Calculated properties

Q: What does optB88-vdW//rev-vdW-DF2 give for CHCHCHCCCO on Ru(10-11) (remark: the same calculation in rev-vdW-DF2 missed its lab check)?
A: The formation energy (against CH4(g), H2O(g) and H2(g)) is 5.81 eV.

Task: estimate the RPBE//rev-vdW-DF2 result for cyclo-BBB adsorbed on Mo(110) (remark: the same calculation in rev-vdW-DF2 missed its lab check).
Answer: formation energy (against BH3(g) and H2(g)) -2.33 eV

Q: What does r2SCAN+rVV10//rev-vdW-DF2 give for a single Mo atom bound to the Si-terminated tetragonal MoSi<sub>2</sub>(112) slab already carrying 12.1 O adatoms per nm² (A = 1.24 nm²) (remark: the same calculation in rev-vdW-DF2 missed its lab check on clean surfaces; the surface itself rearranges; the layer rearranges into a higher form than its reference, and a lower one may exist; an adsorbed atom has sunk below the surface; the layer has a lower arrangement that the search missed; may include a further rebuilding of the surface)?
A: The formation energy (against Mo(s)) is 0.68 eV and the change in adsorption energy from the clean surface (positive if weaker) is 0.04 eV.

Task: estimate the optB88-vdW//rev-vdW-DF2 result for CHC adsorbed on Rh(111) precovered with 13.9 O per nm² (1.01 nm² cell) (remark: the same calculation in rev-vdW-DF2 missed its lab check on clean surfaces).
Answer: formation energy (against CH4(g) and H2(g)) 5.24 eV and change in adsorption energy from the clean surface (positive if weaker) 2.67 eV

Task: estimate the HSE06 result for (O<sub>2</sub>)_i in a-InZnO (In:Zn = 5:1) (at a site beside a void where it rests at charge 0 as a triplet O2 molecule, with O bonded to In at 2.37 Å, In at 2.44 Å, and O bonded to no metal, Fermi level at the conduction band minimum, against O2 gas) (remark: a learned potential made the glass; not checked against measurements, and a related check on crystals missed; without dispersion; one site in one model).
Answer: formation energy (charge 0) 1.18 eV and formation energy (charge -2) 1.12 eV

Q: What does r2SCAN give for interstitial carbon close to the interface of SiO<sub>2</sub> with the (1-100) face of 4H-SiC (5.7 Å into the amorphous SiO2 from interface 1, bonded to 1 O + 1 Si at charge +2, bonded to 1 O + 2 Si at charge -2, Fermi level at the VBM of 4H-SiC, against graphite) (remark: one site in one model; not checked against measurements)?
A: The formation energy (charge +1) is 4.00 eV.

Task: estimate the DD-PBE0 result for low-density amorphous InGaZnO<sub>4</sub> (5.24 g/cm³) with one O atom replaced by N (Fermi energy at the conduction band edge, ½N<sub>2</sub> and ½O<sub>2</sub> reference states, O site formerly bound to Ga (1.91 Å), Zn (1.95 Å), In (2.17 Å)) (remark: a learned potential made the glass; not checked against measurements, and a related check on crystals missed; a single hole may be bound too weakly; one site in one model).
Answer: formation energy (charge 0) 4.44 eV

Task: estimate the HSE06 result for F interstitial in amorphous In-Ga-Zn-O (In:Ga:Zn = 1:2:1) (at a site where it rests at charge -1 as a fluoride ion, with F bonded to Ga at 2.11 Å, Zn at 2.12 Å, Ga at 2.34 Å, In at 2.49 Å, Fermi level at the conduction band minimum, against ½F2) (remark: a learned potential made the glass; not checked against measurements; one site in one model).
Answer: formation energy (charge -1) -2.97 eV

Task: estimate the RPBE//rev-vdW-DF2 result for COH adsorbed on Ir(111) (remark: the same calculation in rev-vdW-DF2 missed its lab check).
Answer: formation energy (against CH4(g), H2O(g) and H2(g)) 1.40 eV

Task: estimate the r2SCAN+rVV10//rev-vdW-DF2 result for OSiO adsorbed on Si-terminated CoSi2(111) (remark: the same calculation in rev-vdW-DF2 missed its lab check).
Answer: formation energy (against H2O(g), SiH4(g) and H2(g)) -2.58 eV

Q: What does HISS give for one added water molecule (whole or as two hydroxyls) in amorphous In-Zn oxide (In:Zn = 1:2) (at a site beside a void where it rests at charge 0 as two hydroxyls, with O bonded to Zn at 1.99 Å, Zn at 2.14 Å, In at 2.27 Å, and O bonded to Zn at 2.09 Å, In at 2.17 Å, Fermi level at the conduction band minimum, against water vapour) (remark: a learned potential made the glass; not checked against measurements, and a related check on crystals missed; without dispersion; one site in one model)?
A: The formation energy (charge 0) is -1.79 eV.

Q: What does rev-vdW-DF2 give for Al(CH<sub>3</sub>CH(CH<sub>2</sub>)CH<sub>3</sub>)(CH<sub>2</sub>CHCH<sub>2</sub>) fragment on the aluminum/Ir-terminated IrAl(110) surface (remark: this method missed its lab check)?
A: The formation energy (against Al(s), CH4(g) and H2(g)) is 2.96 eV.